Simulation summary

KLaSiSe4 (P21), neutral Se-on-Si antisite, 28-atom cell, from the pure elements
functional: PBEsol
ΔE_f: 3.01 eV

scandium monotelluride (P4/nmm), V_Te^0 defect, 32-atom cell, Sc-rich
functional: r2SCAN
ΔE_f: 0.90 eV